{"compound": "fluorine-terminated m-HfO₂(1̄11) with a F surface density of 18.3 nm⁻²", "system": "reaction Hf* + 4 F* + SiH4(g) → Hf vacancy + HfHF3(g) + SiH3F(g) at a top Hf atom (originally bonded to 6 F; already out on the surface, 6.3 Å from its lattice site), rebuilt surface geometry, in-plane cell area 1.31 nm²", "method": "r2SCAN+rVV10", "remark": "this method missed its lab check on which materials etch; the surface has many rebuilt forms, and lower ones may exist; the surface is metastable, as it has a lower form", "overall reaction energy per atom removed [eV]": 3.60}
{"compound": "β-ZrF₄(100) slab with one ZrF₄ unit added", "system": "reaction Zr* + 4 F* + 3 Hdmae(g) → ZrF(dmae)3(g) + 3 HF(g) (dmae = 2-dimethylaminoethoxide) at the added Zr atom (originally bonded to 6 F), lateral cell area of 1.54 nm²", "method": "rev-vdW-DF2//r2SCAN+rVV10", "remark": "r2SCAN+rVV10 missed its lab check on which materials etch", "overall reaction energy per atom removed [eV]": 1.58}
{"compound": "MnCl2(10-14)", "system": "reaction Mn* + 2 Cl* + 2 CH3COOH(g) → Mn vacancy + Mn(CH3COO)2(g) + 2 HCl(g) at a top Mn atom (originally bonded to 5 Cl), 1.58 nm² cell", "method": "rev-vdW-DF2//r2SCAN+rVV10", "remark": "r2SCAN+rVV10 missed its lab check on which materials etch", "overall reaction energy per atom removed [eV]": 2.68}
{"compound": "FeF3(01-12) at its fivefold site", "system": "reaction Fe* + 3 F* + 3 SiCl4(g) → Fe vacancy + FeCl3(g) + 3 SiFCl3(g) at a top Fe atom (originally bonded to 5 F), 1.33 nm² cell", "method": "RPBE//r2SCAN+rVV10", "remark": "r2SCAN+rVV10 missed its lab check on which materials etch", "overall reaction energy per atom removed [eV]": 0.16}
{"compound": "HfF4(100) with one added HfF4 unit", "system": "reaction Hf* + 4 F* + 4 C2H6(g) → Hf(C2H5)4(g) + 4 HF(g) at the added Hf atom (originally bonded to 6 F), 1.52 nm² cell", "method": "ωB97M-V//r2SCAN+rVV10", "remark": "r2SCAN+rVV10 missed its lab check on which materials etch", "overall reaction energy per atom removed [eV]": 12.11}
{"compound": "GaF3(01-12) at its sixfold site", "system": "reaction Ga* + 3 F* + H(Me2amd)(g) → Ga vacancy + GaF2(Me2amd)(g) + HF(g) (Me2amd = N,N'-dimethylacetamidinate) at a top Ga atom (originally bonded to 6 F), 2.01 nm² cell", "method": "r2SCAN+rVV10", "remark": "this method missed its lab check on which materials etch", "overall reaction energy per atom removed [eV]": 3.93}
{"compound": "LaCl3(10-10)", "system": "reaction La* + 3 Cl* + 2 Hdmae(g) → La vacancy + LaCl(dmae)2(g) + 2 HCl(g) (dmae = 2-dimethylaminoethoxide) at a top La atom (originally bonded to 8 Cl), 1.96 nm² cell", "method": "RPBE//r2SCAN+rVV10", "remark": "r2SCAN+rVV10 missed its lab check on which materials etch", "overall reaction energy per atom removed [eV]": 2.65}
{"compound": "fluorinated rutile SnO2(110), with 9.3 F per nm²", "system": "reaction Sn* + 4 F* + 4 iPrOH(g) → Sn vacancy + Sn(OiPr)4(g) + 4 HF(g) at a top Sn atom (originally bonded to 5 O and 1 F), 1.29 nm² cell", "method": "rev-vdW-DF2//r2SCAN+rVV10", "remark": "r2SCAN+rVV10 missed its lab check on which materials etch; sensitive to the slab's thickness", "overall reaction energy per atom removed [eV]": 5.57}
{"compound": "α-AlF3(11-20)", "system": "reaction Al* + 3 F* + 2 NH3(g) → Al vacancy + AlF3(NH3)2(g) at a top Al atom (originally bonded to 5 F), 1.39 nm² cell", "method": "HSE06-D3(BJ)//r2SCAN+rVV10", "remark": "not checked against measurements", "overall reaction energy per atom removed [eV]": 1.19}
{"compound": "SrF₂ bulk", "space_group": "Fm-3m", "system": "etch reaction SrF2(s) + HCOOH(g) → SrF(HCOO)(g) + HF(g)", "method": "ωB97M-V//r2SCAN+rVV10", "remark": "only r2SCAN+rVV10 has a lab check's verdict", "overall reaction energy per atom removed [eV]": 4.19}
{"compound": "ScF₃(100) surface at its five-coordinated site", "system": "reaction Sc* + 3 F* + CF3COOH(g) → Sc vacancy + ScF2(CF3COO)(g) + HF(g) at a top Sc atom (originally bonded to 5 F), lateral cell area of 1.62 nm²", "method": "rev-vdW-DF2//r2SCAN+rVV10", "remark": "r2SCAN+rVV10 missed its lab check on which materials etch; includes a rearrangement of the surface; the vacancy's form may be peculiar to r2SCAN+rVV10", "overall reaction energy per atom removed [eV]": 4.75}
{"compound": "ZnF2(110) with one added ZnF2 unit", "system": "reaction Zn* + 2 F* + CH3OH(g) → ZnF(OCH3)(g) + HF(g) at the added Zn atom (originally bonded to 5 F), 1.65 nm² cell", "method": "HSE06-D3(BJ)//r2SCAN+rVV10", "remark": "r2SCAN+rVV10 missed its lab check on which materials etch", "overall reaction energy per atom removed [eV]": 2.52}